DFT results

When the mean line of the regular Hf atoms 3 to 5.5 Å from the metal in the amorphous HfO2 in a stack of amorphous HfO2 between TiN(001) electrodes with 5.2 more O per nm² is calculated with r²SCAN ΔSCF (remark: one small model of the interface; the stack has a lower, rebuilt form; the oxide's binding energies are probably too high), the Hf 4f binding energy relative to gas-phase HfF4 (solid referenced to the Fermi level, gas to the vacuum level) is -8.79 eV. When a Hf atom (bonded to 6 O at 2.01 to 2.30 Å; 3.1 Å into the monoclinic HfO2(001) from the electrode's outer plane) in a stack of monoclinic HfO2(001) slab confined between the (001) faces of two TaN electrodes is calculated with LAK ΔSCF on r²SCAN geometries (remark: atoms' shifts narrowly missed their lab check; one small model of the interface; the stack has a lower, rebuilt form; a final state screened by an electron from the metal, up to 1 eV under the poorly screened one; the oxide's binding energies are probably too high), the Hf 4f binding energy relative to gas-phase HfF4 (solid referenced to the Fermi level, gas to the vacuum level) is -8.23 eV. We ran LAK ΔSCF on r²SCAN geometries on a Hf atom (bonded to 6 O at 2.01 to 2.30 Å and 1 N at 2.26 Å; bonded to the added N; 2.7 Å into the monoclinic HfO2(010) from the electrode's outer plane) at interstitial N (1.7 Å into the monoclinic HfO2(010) from the electrode's outer plane) in a stack of W(110)/m-HfO2(010)/W(110) MIM structure with 5.6 added oxygen atoms per nm² (remark: atoms' shifts narrowly missed their lab check; one small model of the interface; atoms move off their sites; a final state screened by an electron from the metal, up to 1 eV under the poorly screened one; the oxide's binding energies are probably too high) and found that its Hf 4f binding energy relative to gas-phase HfF4 (solid referenced to the Fermi level, gas to the vacuum level) is -9.14 eV. When a Hf atom (bonded to 5 O at 2.00 to 2.28 Å and 1 N at 2.12 Å; bonded to the added N; 2.9 Å into the amorphous HfO2 from the electrode's outer plane) at interstitial N (2.1 Å into the amorphous HfO2 from the electrode's outer plane) in a stack of metal-insulator-metal stack of amorphous HfO2 and amorphous SiO2 with TiN(001) electrodes (oxygen excess of 1.7 nm⁻²) is calculated with LAK ΔSCF on r²SCAN geometries (remark: atoms' shifts narrowly missed their lab check; one small model of the interface; includes a wider rearrangement of the stack; the oxide's binding energies are probably too high), the Hf 4f binding energy relative to gas-phase HfF4 (solid referenced to the Fermi level, gas to the vacuum level) is -8.43 eV. When a Hf atom (bonded to 6 O at 2.05 to 2.76 Å and 1 Al at 2.97 Å; 2.4 Å into the amorphous HfO2 from the electrode's outer plane) in a stack of Ti3AlC(001)–amorphous HfO2–Ti3AlC(001) junction is calculated with PBEsol ΔSCF on r²SCAN geometries (remark: atoms' shifts narrowly missed their lab check; one small model of the interface; the stack's own moments are left out; a final state screened by an electron from the metal, up to 1 eV under the poorly screened one; the oxide's binding energies are probably too high), the Hf 4f binding energy relative to gas-phase HfF4 (solid referenced to the Fermi level, gas to the vacuum level) is -9.11 eV. We ran PBEsol ΔSCF on r²SCAN geometries on the mean line of the regular Hf atoms 3 to 5.5 Å from the metal in the monoclinic HfO2(010) in a stack of monoclinic HfO2(010) between Mo(110) electrodes with 5.6 more O per nm² (remark: one small model of the interface; the oxide's binding energies are probably too high) and found that its Hf 4f binding energy relative to gas-phase HfF4 (solid referenced to the Fermi level, gas to the vacuum level) is -8.39 eV. We ran PBEsol ΔSCF on r²SCAN geometries on a Hf atom (bonded to 6 O at 2.01 to 2.23 Å; 3.1 Å into the amorphous HfO2 from the electrode's outer plane) in a stack of Ru(0001)/a-HfO2/Ru(0001) (remark: atoms' shifts narrowly missed their lab check; one small model of the interface; the stack has a lower, rebuilt form; the oxide's binding energies are probably too high) and found that its Hf 4f binding energy relative to gas-phase HfF4 (solid referenced to the Fermi level, gas to the vacuum level) is -8.99 eV. We ran LAK ΔSCF on r²SCAN geometries on a Hf atom (bonded to 4 O at 2.03 to 2.15 Å and 2 W at 3.18 to 3.39 Å; 2.2 Å into the orthorhombic Hf0.5Zr0.5O2 from the electrode's outer plane that the polarization points towards) in a stack of W(001)/orthorhombic Hf0.5Zr0.5O2/W(001) stack (remark: atoms' shifts narrowly missed their lab check; one small model of the interface; the oxide's binding energies are probably too high) and found that its Hf 4f binding energy relative to gas-phase HfF4 (solid referenced to the Fermi level, gas to the vacuum level) is -9.25 eV. We ran PBEsol ΔSCF on r²SCAN geometries on a Hf atom (bonded to 7 O at 2.06 to 2.76 Å; 4.0 Å into the amorphous HfO2 from the electrode's outer plane) in a stack of Pt(111)/a-HfO2/Pt(111) (remark: atoms' shifts narrowly missed their lab check; one small model of the interface; the stack has a lower, rebuilt form; the oxide's binding energies are probably too high) and found that its Hf 4f binding energy relative to gas-phase HfF4 (solid referenced to the Fermi level, gas to the vacuum level) is -9.23 eV. When a Hf atom (bonded to 4 O at 1.93 to 2.28 Å and 1 C at 2.38 Å; 2.5 Å into the monoclinic HfO2(001) from the electrode's outer plane) in a stack of monoclinic HfO2(001) slab confined between the (001) faces of two TaC electrodes is calculated with r²SCAN ΔSCF (remark: atoms' shifts narrowly missed their lab check; one small model of the interface; a final state screened by an electron from the metal, up to 1 eV under the poorly screened one; the oxide's binding energies are probably too high), the Hf 4f binding energy relative to gas-phase HfF4 (solid referenced to the Fermi level, gas to the vacuum level) is -8.75 eV.